Computed values

Q: What does DFT (r2SCAN) give for KBe2BO3H2 [R32, rhombohedral] (lattice fixed to that of KBe2BO3F2)?
A: The conduction-band effective mass is 0.73 m0.

Task: estimate the GLLB-SC result for SnSi5N8 [F-43m].
Answer: conduction-band effective mass 0.50 m0

Task: estimate the rVV10 result for C10H4Cl2N4Se4 [P2_1/c, monoclinic].
Answer: conduction-band effective mass 0.74 m0

Task: estimate the r2SCAN+D3(BJ) result for sulfur (S) [P2_1/c, monoclinic] (-3.6% [001] uniaxial strain, lateral dimensions fixed).
Answer: conduction-band effective mass 0.76 m0

Q: What does rVV10 give for gamma-tellurium dioxide (+1% strain applied along the [001] axis)?
A: The conduction-band effective mass is 0.62 m0.

Q: What does DFT-PBEsol give for Cs2SiCl5Br [I4mm, tetragonal]?
A: The conduction-band effective mass is 0.60 m0.

Task: estimate the hybrid DFT (HSE06) result for alpha-cristobalite GeO2 [P41212] (-1.6% uniaxial strain along [110]).
Answer: conduction-band effective mass 0.44 m0

Q: What does EV93 give for germanium dibromide (GeBr2) [P6_3mc, hexagonal]?
A: The conduction-band effective mass is 0.43 m0.

Task: estimate the mTASK result for Au3NbS3Se [R3m, rhombohedral].
Answer: conduction-band effective mass 0.27 m0

Q: What does rev-vdW-DF2 give for α-N [Pa-3] (at 2 GPa) (remark: doubtful: the pseudopotential, basis or grid may have caused an error)?
A: The conduction-band effective mass is 1.38 m0.

Q: What does mBEEF give for Zr2PtNiSi2 [R3m]?
A: The conduction-band effective mass is 1.45 m0.

Task: estimate the DFT (r2SCAN) result for ordered In0.6Al0.4P [R3m, rhombohedral] ((11-20) biaxial strain, ε∥ = -3%, ε⊥ = 0).
Answer: conduction-band effective mass 0.39 m0